Computed values

According to r2SCAN+rVV10, a gain peak (mostly the O-H stretch of hydrogen-bonded OH bonded to Si; the lower in wavenumber of 2 such) in the infrared difference spectrum (after less before, reacting groups only, field normal to the surface, 20 cm-1 line width) of the step Si-O-H* + HfCl4 → Si-O-HfCl3* + HCl (earlier: SiCl4 binds at O-H and loses Cl as HCl, then H2O replaces the grafted group's Cl with OH, releasing HCl (three times)) on OH-terminated α-cristobalite SiO2(101) with 4.9 single Si-OH groups per nm² (1.6 nm² cell) (remark: such values missed their lab check in r2SCAN+rVV10; the product may have lower forms) has a harmonic wavenumber of 3368 1/cm.
According to RPBE at r2SCAN's lattice, the N-Ti pair (N_O–Ti_In) in c-indium oxide (charge 0, C1 symmetry, local vibrational mode: the 2nd highest of 3, mostly of atoms other than the defect's N, in a phonon gap) (remark: its lab check passed, but had no case like this; the structure may be metastable in r2SCAN) has a harmonic wavenumber of 274 1/cm.
At the DFT (PBEsol) level, the band of the in-plane vibration of H bonded to three Ru (the lower in wavenumber of 2 such; 3 modes per cell) at the reacting site after the step SiH3* → SiH2* + H* (earlier: SiH4 dissociates at its bond to H) on pristine Ru(0001) (1.0 nm² cell) (remark: such values missed their lab check in r2SCAN+rVV10; other bonds also changed, which the equation doesn't show; the product may have lower forms) shows an intensity-weighted average harmonic wavenumber of 706 1/cm.
At the DFT (PBEsol) level, the band of the bend of CH bonded to two C and Hf (mixed with the C-C stretch of CH bonded to two C and Hf; the 3rd highest in wavenumber of 6 such; one mode per cell) at the reacting site after the step HfCp(NMe2)3 → Hf(C5H5)(NMe2)2* + NMe2* on bare Si(100), with buckled dimers (p(2×2)) (1.2 nm² cell) (remark: the product may have lower forms) shows a harmonic wavenumber of 1056 1/cm.
At the HSE06 at r2SCAN's lattice level, the C-C pair (C_Si–C_Si) in 3C-silicon carbide (F-43m, no. 216) (3C polytype, charge +2, Cs symmetry, local vibrational mode: the highest of 6, mainly a stretch of C-C) (remark: the structure may be metastable in r2SCAN) shows a harmonic wavenumber of 1197 1/cm.
According to rev-vdW-DF2, the band of the antisymmetric C-H stretch of CH3 bonded to Ga (2 modes per cell) at the reacting site after the step O-GaMe2* + H2O → O-GaMe(OH)* + CH4 (earlier: GaMe3 binds at O-H and loses Me as CH4) on amorphous InGaZnO4 with a surface OH density of 6.9 nm⁻² (1.2 nm² cell) (remark: such values missed their lab check in r2SCAN+rVV10; one small patch, and a learned potential made the glass; the product may have lower forms) has an intensity-weighted average harmonic wavenumber of 3050 1/cm.
According to r2SCAN+rVV10, a loss peak (mostly the N-H stretch of hydrogen-bonded NH2 bonded to Hf and Si; the lower in wavenumber of 2 such) in the infrared difference spectrum (after less before, reacting groups only, field normal to the surface, 20 cm-1 line width) of the step N-H* + N-Hf(NH2)3* → (N)2Hf(NH2)2* + NH3 (earlier: HfCl4 binds at N-H and loses Cl as HCl, then NH3 replaces the grafted group's Cl with NH2, releasing HCl (three times)) on β-Si3N4(0001) with 6.0 NH2 and 6.0 NH per nm² (1.5 nm² cell) (remark: such values missed their lab check in r2SCAN+rVV10; the product may have lower forms) has a harmonic wavenumber of 3262 1/cm.
According to r2SCAN+rVV10, a loss peak (mostly the symmetric C-H stretch of CH3 bonded to Si) in the infrared difference spectrum (after less before, reacting groups only, field normal to the surface, 20 cm-1 line width) of the step F* + SiMe3* → SiMe3F (earlier: SiMe3F dissociates at its bond to F) on pristine Mo(110) (1.1 nm² cell) (remark: such values missed their lab check in r2SCAN+rVV10; the product may have lower forms) has a harmonic wavenumber of 2994 1/cm.
According to HSE06 at r2SCAN's lattice, B on Ga's site next to Ca on Ga's site in wurtzite GaN (P63mc) (charge -1, Cs symmetry, local vibrational mode: the 3rd highest of 8 found about its light atoms, mostly of atoms other than the defect's B) (remark: the structure may be metastable in r2SCAN) has a harmonic wavenumber of 825 1/cm.
According to DFT (PBEsol), the band of the torsion of NH2 bonded to Al (mixed with the wag of NH2 bonded to Al; rock of NH2 bonded to Al; one mode per cell) at the reacting site before the step N-H* + MoO2Cl2 → N-MoO2Cl* + HCl on AlN(10-10) passivated with one NH2 group on every outermost Al and one H atom on every outermost N (0.9 nm² cell) (remark: less sure, as it couples to atoms that were held) has a harmonic wavenumber of 622 1/cm.
At the HSE06 at r2SCAN's lattice level, As on Ga's site next to interstitial H in zinc-blende GaAs (F-43m) (charge +1, C3v symmetry, local vibrational mode: the 2nd highest of 2, a bend or wag of H across its bond to As, 2-fold degenerate) shows a harmonic vibrational frequency (64-site supercell, single k-point) of 726 1/cm.
At the PBEsol at r2SCAN's lattice level, the N-Zn pair (N_O–Zn_Cu) in cuprite cuprous oxide (charge 0, C3v symmetry, local vibrational mode: the 2nd highest of 2, 2-fold degenerate) (remark: its lab check passed, but had no case like this) shows a harmonic wavenumber of 684 1/cm.